| Crystal | Symmetry | Method | Result |
|---|---|---|---|
| tetragonal B2C2Ca | #140 | r2SCAN | crystallographic density Dx 2.70 g/cc; signed distance to the hull of all other phases (positive above) -71 meV atom⁻¹; cohesive energy 6.37 eV per atom |
| tetragonal O5SiSr3 | #130 | r2SCAN | computed direct band gap 4.67 eV |